When the (10-10) surface of Li3LaAs2 (P-3m1) (7.5 Å film) is calculated with r2SCAN+D3(BJ), the surface energy is 1.4 J/m2.

We ran vdW-DF-C09 on the (110) surface of Ir2CoPt (P4mm) (3.8 Å film) (remark: doubtful: it includes the strain energy of another functional's geometry) and found that its surface energy is 3.5 J/m2.

When the (100) YScAs surface (P4/nmm) (6.1-Å-thick slab) is calculated with DFT-LDA (remark: doubtful: it includes the strain energy of another functional's geometry), the surface energy is 1.5 J/m2.

We ran DFT (PBEsol) on the (100) HfGa2 surface (Cmmm) (3.9-Å-thick slab) and found that its surface energy is 1.8 J/m2.

We ran HSE06 hybrid DFT on the (0001) Cu3In surface (P6_3/mmc) (4.3-Å-thick slab) (remark: doubtful: it includes the strain energy of another functional's geometry) and found that its surface energy is 0.9 J/m2.

We ran PET-MAD-S 1.6 (machine-learned potential) on the (100) Ca2Pd6Sb surface (C2/m) (9.5-Å-thick slab) and found that its surface energy is 1.2 J/m2.

We ran DFT (PBEsol) on the (010) surface of RbVO3 (Pbcm) (5.7 Å film) and found that its surface energy is 0.2 J/m2.

We ran HSE06 hybrid DFT on the (11-20) surface of Ba2Au2SnAs (P-6m2) (9.2 Å film) (remark: doubtful: it includes the strain energy of another functional's geometry) and found that its surface energy is 0.6 J/m2.